Calculated properties

| Formula | Symmetry | System | Theory | Remark | Result |
|---|---|---|---|---|---|
| short-circuited Mo(110)/ZrO2(001)/Mo(110) capacitor with a polar Pca2_1 film | - | 8 cation planes thick, bcc Mo strained to fit the film, abrupt single-domain model, polarization counted from cubic fluorite, with 1/2 H added for each outermost cation at its top interface, polarized away from the top interface | LDA on r2SCAN+rVV10 geometries | not checked against measurements; includes any change in the interface's reconstruction | uncorrected E_add(H) relative to the stoichiometric interface and H2 at 0 K -0.63 eV per H added |
| ferroelectric orthorhombic hafnium oxide | - | W atom occupying a Hf lattice site, total magnetic moment 3 μB for q = -1 and 2 μB for q = -2 | DD-r2SCAN | one charge is never the lowest (negative U); from an extrapolated curve; such barriers missed their lab check, and real ones can be far lower | classical electron capture barrier at charge -1 from the configuration coordinate diagram 0.01 eV; ΔEb for e⁻ capture (Marcus), initial charge state -1 0.02 eV |
| Si(100)-(2×1), with one F on each dimer atom | - | Si atom (in C6H15O3Si; bonded to 3 O, and to F of the surface) of reacted Si(OEt)4 (split into C6H15FO3Si (with F from the slab, with no bond to the surface) and C2H5O (on Si)), coverage 0.85 per nm² | r2SCAN ΔSCF on r2SCAN+rVV10 geometries | not checked against measurements; other products may be lower | core-level Si 2p3/2 binding-energy shift (relative to Si bonded to 4 O in gaseous Si(OEt)4) 0.62 eV; initial-state part of the Si 2p3/2 shift (relative to Si bonded to 4 O in gaseous Si(OEt)4) 1.50 eV; final-state (screening) part of the Si 2p3/2 shift (relative to Si bonded to 4 O in gaseous Si(OEt)4) -0.88 eV |
| Ir(C2H4)2Cp adsorbed on Ir(111) precovered with 3.7 NH per nm² | - | supercell area of 1.61 nm² | RPBE//rev-vdW-DF2 | the same calculation in rev-vdW-DF2 missed its lab check on clean surfaces; the layer has a lower arrangement that the search missed; the search may have missed a lower arrangement of the layer; it binds differently on the clean surface | ΔE_ads relative to the clean surface (positive = weaker adsorption) -0.24 eV |
| heavily calcium-doped GaAs (F-43m, 1.4×10²¹ dopant atoms/cm³ on 6.25% of the gallium sites) | - | periodic dopants in charge state q = 0, undoped lattice parameters from r2SCAN, w/o SOC | TASK on r2SCAN geometries | not checked against measurements; the mass is rough, as the band is strongly mixed | relative band velocity at EF (doped/undoped, with the dopant-array band-folding correction) 0.62 |
| GaN (gallium nitride) | - | Mn atom occupying a Ga lattice site complexed with Be at an interstitial site, charge +1, spin 5/2, about Cs symmetry, nucleus: Ga with 4 N at 1.88 to 2.03 Å and 1 Be at 2.27 Å, 3.6 Å from the atom with the most spin, mean of 2 alike | PBEsol on HSE06 geometries | the isotropic part lacks core polarization | Fermi contact term for ⁶⁹Ga 13.8 MHz; axial hyperfine coupling constant b of ⁶⁹Ga (with A∥ = a + 2b) 0.67 MHz |
| CO adsorbed on InP(100)-(2×2), ending in P dimers with one H each | - | coverage 0.72 per nm², intact | HSE06-D3//r2SCAN+rVV10 | not checked against measurements; at best metastable, as a reacted form is lower in r2SCAN+rVV10; a bond of the surface opens | E_slab+ads − E_slab − E_ads,free -0.07 eV |
| 4H-silicon carbide | - | Be atom occupying a Si lattice site complexed with a S atom occupying a C lattice site, ground-state structure at each charge state q | DD-r2SCAN | not checked against measurements | ε(+/0) − Ev 0.25 eV; d(ET − EV)/dp, +1/0 level -4 meV/GPa; pressure coefficient of EC − ε(+1/0) 7 meV/GPa |
| SiO2(101) (α-cristobalite, OSiMe3: 2.4 nm⁻², OH: 2.4 nm⁻²) | - | N atom (in a molecule with no bond to the surface; bonded to 2 C and Zr; one of 4 alike) of intact adsorbed Zr(NMe2)4, adsorption density 0.61 nm⁻² | r2SCAN+rVV10 | one of several forms of this termination | interatomic distance between bonded N and C atoms 1.45 Å; interatomic distance between bonded N and Zr atoms 2.07 Å; height h above the top non-H atom of the adsorbate-free slab 2.3 Å |
| reaction Mo(C6H6)(CO)3* → Mo(cyclo[CCHCHCHCHCH])(CO)3* + H* on Mo(110) precovered with 11.4 H per nm² | - | supercell area of 1.75 nm² | rev-vdW-DF2 | this method missed its lab check on clean surfaces' barriers; the barrier may be too high, as the path starts above the reactants' lowest state | transition-state energy relative to the adsorbed reactant 2.34 eV; TS energy vs. gas-phase reactant -2.19 eV |
| gas-phase abstraction Ir(CH3NC(CH3)NCH3)(CO)2 + NH2 → Ir(CH3NC(CH2)NCH3)(CO)2 + NH3 | - | Me-amd: N,N'-dimethylacetamidinate | r2SCAN-D4//ωB97X-D3(BJ) | the same calculation in ωB97M-V missed its lab check on activation energies | enthalpy barrier at 298 K with respect to the free reactants on the doublet potential energy surface 2.7 kJ/mol |
| beta-silicon nitride | #176 | C atom occupying a Si lattice site complexed with a Ge atom occupying a Si lattice site, defect charge -1, electron spin 1/2, point symmetry ~C1 | HSE06 | - | integrated spin density summed over all C sites 0.62 electrons; integrated spin density summed over all Ge sites 0.04 electrons; integrated spin density summed over all N sites 0.21 electrons; integrated spin density summed over all Si sites 0.13 electrons |